Computed values

[transition-state theory on rev-vdW-DF2//r2SCAN+rVV10] pristine Mo(110), reaction Mo(CO)6 → Mo(CO)5* + CO* at a full inhibitor layer of (dimethylamino)trimethylsilane (bound by SiMe3(NMe2) → SiC5H14N* + ½ H2; 2.0 per nm²), 10 Pa gas pressure, 1.54 nm² cell (remark: not checked against measurements; from a constrained structure, not a true saddle; its electronic state is in doubt; the inhibitors move aside, over an unknown barrier; the rate leaves out the wait in a deeper state, so may be far too fast; the top may be a constrained point on the way into the layer; with estimated vibrations): base-10 logarithm of the per-site net rate in s⁻¹ at 150 °C, assuming no competing reactions = -8.5, base-10 logarithm of the per-site net rate in s⁻¹ at 250 °C, assuming no competing reactions = -7.3, base-10 logarithm of the per-site net rate in s⁻¹ at 350 °C, assuming no competing reactions = -6.3
[r2SCAN+rVV10//rev-vdW-DF2] COH* → OH* + C* on Ni(111) (remark: the same calculation in rev-vdW-DF2 missed its lab check): reaction barrier measured from the adsorbed reactant = 1.74 eV
[RPBE] Mo vacancy on Si-terminated A15 Mo3Si(210), ideal surface with the energetically preferred termination (remark: not checked against measurements; this ideal face wouldn't be stable in equilibrium): ΔE_f^eff vs. stoichiometric bulk at 300 °C = -0.28 eV
[r2SCAN on r2SCAN+rVV10 geometries] a free-standing (011) film of 8 cation layers cut from polar orthorhombic (Pca21) Hf0.5Zr0.5O2, polar axis c, Hf and Zr in alternate planes, at -1.5% biaxial strain, bare, faces named by its polarization as cut (remark: not checked against measurements): excess energy of the equally strained parent bulk over the zero-strain bulk monoclinic polymorph (P21/c) = 78.8 meV per cation
[RPBE on rescaled r2SCAN geometries] MoSi2 (I4/mmm), freestanding 0.68-nm-thick (110)-oriented thin film, 3-atomic-layer slab, ordered O adsorption on the top side at a coverage of 5.6 × 10¹⁴ atoms/cm², conduction along [1-10] at 300 K (remark: not checked against measurements): ballistic electrical conductance per unit width with a rigid -0.2 eV shift of the Fermi level = 3.78 G₀/nm, ballistic electrical conductance per unit width with a rigid -0.1 eV shift of the Fermi level = 3.06 G₀/nm, ballistic electrical conductance per unit width with a rigid +0.1 eV shift of the Fermi level = 3.62 G₀/nm, ballistic electrical conductance per unit width with a rigid +0.2 eV shift of the Fermi level = 3.78 G₀/nm
[ωB97M-V/C-PCM//B3LYP-D4] the aqueous cleavage of the Ga-O bond of Ga(OH)2(H2O)-OGa(OH)2(H2O) (a cluster model of Ga2O3) by Cl⁻, 3 further explicit waters, etchant at 1 mol/L, a path on which the metal first binds the new group (remark: this method missed its lab check; the metal has fewer neighbors than in many solids, so may react far more easily than its film; the metal may hold too few waters; ωB97M-V's barriers on metals are below measured ones; forms with a further bridge, which can be much lower, were left out): ΔG‡ at 25 °C (maximum rise in G from the reactants or any prior minimum) = 19.2 kJ/mol, log10(k_Eyring/s⁻¹) per bond at 25 °C with 1 mol/L etchant = 9.4
[RPBE//r2SCAN+rVV10] Si(001)-(2×1):H, reaction SiH3CH3(g) + H* → SiH2CH3* + H2(g) (exchange with a surface group; the two bonds swap partners) at a surface Ge atom next to Si, in-plane supercell area of 2.36 nm² (remark: not checked against measurements; a state may be no true minimum): E(TS) − E(adsorbed products) = 2.21 eV
[r2SCAN on r2SCAN+rVV10 geometries] (2×2)-O_hcp/Ru(0001) at θ_O = 0.25, surface O atom (bonded to Ru, and to Al of the adsorbate; 0.8 Å above the adsorbate-free surface's top heavy atom) beside reacted AlH3(NMe3) (split into C3H11AlN (on O and Ru) and H (on Ru)), 0.99 nm⁻² coverage (remark: other products may be lower): net Bader charge of the oxygen atom in the ground state = -1.27 e, final-state partial charge on O from Bader analysis, including the charge of the core hole = -0.84 e
[rev-vdW-DF2//r2SCAN+rVV10] α-cristobalite SiO2(101) surface with a single-silanol density of 4.9 nm⁻², reaction O-SiH3* + O3 → O-SiH2(OOOH)* (oxidant's insertion; following O-H* + SiH3(NiPr2) → O-SiH3* + HNiPr2; the grafted Si is bonded to one O of the surface), A = 1.63 nm² per surface cell (remark: not checked against measurements): energy of adsorption before reaction, with negative values for bound states = -0.26 eV, E(product) − E(separated reactants) = -3.61 eV
[r2SCAN-D4/SMD//B3LYP-D4] reaction of the OH⁻ anion with GaCl2(H2O)–PH2 (model compound for GaP) that cleaves the Ga–P linkage in water, 3 additional explicit water molecules, 1 M etchant, hydrolysis (remark: this method missed its lab check; the change with temperature is unreliable; the metal has fewer neighbors than in many solids, so may react far more easily than its film; the metal may hold too few waters; ωB97M-V's barriers on metals are below measured ones): log10(k_Eyring/s⁻¹) per bond at 80 °C with 1 mol/L etchant = -2.4
[ωB97M-V//ωB97X-D3(BJ)] the gas-phase oxidative addition Ir(Me-amd)(CO)2 + H2 → IrH2(Me-amd)(CO)2, Me-amd: N,N'-dimethylacetamidinate: Eckart tunneling correction factor for the highest transition state at 100 °C = 1, Eckart tunneling correction factor for the highest transition state at 200 °C = 1, Eckart tunneling correction factor for the highest transition state at 300 °C = 1, Eckart tunneling correction factor for the highest transition state at 400 °C = 1
[r²SCAN] nitrogen incorporated in place of oxygen in an amorphous oxide of In, Ga and Zn in the atomic ratio 5:1:6, charge -1, as a nitride ion, with N bonded to Zn at 1.99 Å, In at 2.06 Å, Zn at 2.12 Å, In at 2.13 Å, Zn at 2.50 Å (remark: a learned potential made the glass): maximum harmonic wavenumber ν̃_max of the defect atoms, host held fixed = 651 cm-1, Bader charge on that N atom = -1.53 e
[RPBE ΔSCF on r2SCAN+rVV10 geometries] bare Ir(111) surface, N atom (bonded to 3 H, and to Ir of the surface) of intact adsorbed NH3, 0.98 nm⁻² coverage (remark: not checked against measurements): XPS chemical shift of N 1s vs. N bonded to 3 H in NH3(g) (adsorbate-free surface work function added) = -0.05 eV
[PBEsol on HSE06 geometries] wurtzite GaN (P63mc), O on N's site next to a vacancy of Ga, charge 0, spin 1, about Cs symmetry, nucleus: Ga with 4 N at 1.92 to 1.95 Å, 1.92 Å from the atom with the most spin, mean of 2 alike, the higher in isotropic coupling's size of 2 such (remark: the ground state is unsure; the isotropic part lacks core polarization): ⁶⁹Ga isotropic hyperfine coupling = -41.4 MHz, dipolar hyperfine coupling T(⁶⁹Ga) (A∥ = A_iso + 2T) = 0.81 MHz
[r²SCAN] interstitial O in amorphous In-Ga-Zn oxide (In:Ga:Zn = 1:3:2), at a site where it rests at charge 0 as a peroxide ion, with O bonded to Ga at 1.89 Å, In at 2.13 Å, and O bonded to Ga at 1.93 Å, In at 2.55 Å, Fermi level at the conduction band minimum, against ½O2 (remark: a learned potential made the glass; not checked against measurements, and a related check on crystals missed; one site in one model): defect formation energy, q = 0 = 0.92 eV, defect formation energy, q = -2 = -1.21 eV
[HSE06-D3//r2SCAN+rVV10] XeF2 adsorbed on silicon (100)-(2×1) terminated with one H per dimer atom, coverage 0.85 per nm², reacted: split into Xe (unbound) and 2 × F (on Si), 2 Xe-F bonds opened (remark: not checked against measurements; other products may be lower): adsorption energy with surface reaction, referenced to the gas-phase molecule (exothermic negative) = -6.64 eV
[B2GP-PLYP-D3(BJ)//ωB97X-D3(BJ)] gaseous W(C6H6), name: (benzene)tungsten (remark: not checked against measurements; a ground state's spin is unsure): ionization energy without geometry relaxation = 5.93 eV, IE_ad = 5.94 eV, vertical first electron affinity = 0.97 eV, adiabatic electron affinity (AEA) = 1.02 eV, vertical detachment energy (VDE) of the anion = 0.99 eV
[r2SCAN+rVV10] hydroxylated m-ZrO2(-111) with 4.5 bridging OH/nm², reaction C3H9Si* + H2 → C3H10Si + H* at a full inhibitor layer of (dimethylamino)trimethylsilane (bound by SiMe3(NMe2) + H* → SiC3H9* + C2H7N; 3.0 per nm²), A = 1.33 nm² per cell: H–O bond length of the newly formed bond in the product = 0.96 angstrom
[HSE06 on r2SCAN geometries] InGaZnO4 in the R3m structure with 25% Al occupancy of the In positions (dopant density 3.1×10²¹ cm⁻³), host crystal with unmixed Ga and Zn layers at its undoped r2SCAN lattice constants, regularly spaced neutral dopants, without spin-orbit effects (remark: not checked against measurements): number of free charge carriers in the host bands per impurity atom = 0.00, calculated E_g (undoped host) = 2.996 eV, calculated HOMO–LUMO gap of the doped supercell over the sampled k-points = 3.007 eV
[rev-vdW-DF2] TS for inward diffusion of N at Rh(100), θ_N = 1.7 atoms/nm², between the lowest surface minimum and the lowest subsurface minimum at depth ≤ 2.15 Å: maximum host-atom displacement = 0.57 angstrom, host-lattice strain energy = 1.41 eV
[HSE06 on r2SCAN geometries] amorphous InGaZnO4 cooled from the melt at 270 K/ps, In atom (bonded to 6 O; 3.56 Å from the defect) at an O vacancy (charge 0; the missing O was bonded to 2 In and 1 Ga; nearest metals Ga at 1.1 Å, In at 2.0 Å, In at 3.0 Å, Zn at 3.2 Å and In at 3.6 Å) (remark: such values missed their lab check, which had only other elements; a learned potential made the glass; includes a lasting rearrangement of the glass): ¹¹⁵In C_Q = -133 MHz
[r2SCAN + transition-state theory with a kT/h prefactor] an O vacancy near the interface of amorphous SiO2 on amorphous InGaZnO4 (model 2), 1.3 Å into the amorphous InGaZnO4 from interface 2, total charge 0, reaction: the O vacancy + H2 → 2 H on its cations (remark: one path at one site in one model; an end point may not be fully relaxed; more than one step, with one saddle converged; not checked against measurements): log10 k_r (s⁻¹, ZPE-corrected, T = 125 °C) = -3.7, log10 k_r (s⁻¹, ZPE-corrected, T = 400 °C) = 3.3
[r²SCAN] polar Pca2₁ orthorhombic Hf0.5Zr0.5O2, single-domain (111) epitaxial film at +3% in-plane biaxial strain, single Hf16Zr16O64 SQS, 1 ∥ long axis, 3 ∥ polarization defined relative to the fluorite phase (remark: not checked against measurements): second-order elastic constant C44 = 77 GPa, second-order elastic constant C55 = 30 GPa, second-order elastic constant C66 = 89 GPa
[optB88-vdW//rev-vdW-DF2] overlayer of PF3 on Si-terminated Mo5Si3(110), in-plane cell area 1.01 nm² (remark: not checked against measurements): coverage-averaged adsorption energy at 1.0/nm², per adsorbate, negative when stable = -1.23 eV, coverage-averaged adsorption energy at 2.0/nm², per adsorbate, negative when stable = -1.24 eV, coverage-averaged adsorption energy at 3.0/nm², per adsorbate, negative when stable = -1.24 eV, coverage-averaged adsorption energy at 4.0/nm², per adsorbate, negative when stable = -0.98 eV
[PBE0-D3(BJ)//ωB97X-D3(BJ)] gas-phase dissociative electron attachment e⁻ + Ni(MeCp)(OH) → Ni(OH)⁻ + MeCp (remark: not checked against measurements; a ground state's spin is unsure): thermodynamic threshold (T = 0 K) = 2.33 eV
[r2SCAN+rVV10] clean Si(001) 2×1, reaction Sn (adatom) + Si (top layer) → Sn (top layer) + Si (adatom) (an adatom's exchange into the top layer), A = 2.36 nm² per surface cell (remark: a bare dimer is flat rather than buckled in some state): ZPE(final state) − ZPE(initial state) = 0.00 eV
[LDA] monoclinic (P21/c) HfO2 with Sn on 12.5% of the cation sites, stress-free, one quasi-random Hf28Sn4O64 cell (remark: not checked against measurements): ε_∞ (mean) = 4.98
[PBE0-D3(BJ)/SMD//B3LYP-D4] aqueous-phase reaction of HF2⁻ with SiH(SiH3)2-SiH3 (Si cluster model) that breaks the Si-Si bond, 3 added explicit waters, c(etchant) = 1 mol/L, along the associative path (remark: this method missed its lab check): ΔG of the reactant complex vs. separated reactants (25 °C) = 32.5 kJ/mol, Gibbs free energy of the first transition state (Si-F bond formation and 2 H transfers) relative to the separated reactants at 25 °C = 75.9 kJ/mol, Gibbs free energy of the intermediate (adduct) relative to the separated reactants at 25 °C = 71.5 kJ/mol, G_TS2 − ΣG(isolated reactants) at 25 °C (cleavage of the Si–Si bond and transfer of H) = 121.4 kJ/mol, free energy of the product complex with respect to the isolated reactants at 25 °C = -16.6 kJ/mol
[RPBE on rescaled r2SCAN geometries] TaAs (I41md), freestanding 1.21-nm-thick (100)-oriented thin film, thickness of 7 atomic planes (remark: functionals differ widely on its moments): max. site magnetic moment = 0.07 μB, minimum local magnetic moment (negative if antiparallel to the largest) = -0.02 μB, net magnetic moment per 28-atom cell (sum of atomic moments) = 0.16 μB
[B2GP-PLYP-D3(BJ)//ωB97X-D3(BJ)] Cl⁺ fragment ion production via e⁻ + SiCl2I2 → SiClI2 + Cl⁺ + 2e⁻ in the gas phase (remark: not checked against measurements): thermodynamic threshold (T = 0 K) = 17.22 eV
[LAK on r2SCAN geometries] amorphous indium-zinc oxide (1:3 In:Zn), Zn atom (bonded to 4 O at 1.96 to 2.03 Å), quenched sample no. 1, free of defects (remark: such values missed their lab check; a learned potential made the glass): electric quadrupole interaction constant C_Q(⁶⁷Zn) = 38.1 MHz
[r²SCAN] amorphous In-Ga-Zn oxide (In:Ga:Zn = 2:1:1), Ga atom (bonded to 4 O; 3.52 Å from the defect) at interstitial H (charge +1; as a hydroxyl; nearest metals Ga at 2.3 Å, In at 2.4 Å, Ga at 2.5 Å, Ga at 2.8 Å and In at 3.0 Å) (remark: not checked against measurements; a learned potential made the glass; without the cell's charged background, about 0.2 eV higher per unit of positive charge; with the core hole its sign may differ): initial-state ΔBE(Ga 1s) vs. the Ga mean in the defect-free film = 0.26 eV, ΔE_B(Ga 1s, initial state) with respect to the same site in the defect-free cell = 0.02 eV